Within GGA-PBEsol, pyrochlore Y2Ir2O7 is found to have a bulk elastic modulus of 217 GPa.
CdMnAl4Se8 (P-4) was studied in r²SCAN, where its bulk elastic modulus equals 39 GPa.
Within r²SCAN, CaAg (Cmcm) is found to have a bulk elastic modulus of 38 GPa.
Within r²SCAN, TiNb4Mo3 (P4mm) is found to have a bulk elastic modulus of 195 GPa.
GaSbTe2 (R-3m) was studied in r2SCAN+rVV10, where its bulk elastic modulus equals 41 GPa.
Within GGA-PBEsol, Ba3In2Sn3 (Cmcm) is found to have a bulk elastic modulus of 31 GPa.
Within r²SCAN, La3SbO3 (C2/m) is found to have a bulk elastic modulus of 86 GPa.
Rh4Sb3Te5 (R3) was studied in r²SCAN, where its bulk elastic modulus equals 109 GPa.
AuHf6Mo11O48 (P1) was studied in r2SCAN+rVV10, where its bulk elastic modulus equals 36 GPa.
Within GGA-PBEsol, Y2Si (Cmcm) is found to have a bulk elastic modulus of 60 GPa.
Pd3CuZn4 (P4/mmm) was studied in r²SCAN, where its bulk elastic modulus equals 152 GPa.
NbMo2 (Fmmm) was studied in r²SCAN, where its bulk elastic modulus equals 238 GPa.
Within r²SCAN, anti-B-sesquioxide-type Mg3N2 (C2/m) is found to have a bulk elastic modulus of 121 GPa.
Zr3GaN (Cmcm) was studied in r2SCAN+rVV10, where its bulk elastic modulus equals 157 GPa.
Within r²SCAN, ScNiGa (C2/m) is found to have a bulk elastic modulus of 117 GPa.
YGa3S6 (R-3) was studied in r²SCAN, where its bulk elastic modulus equals 67 GPa.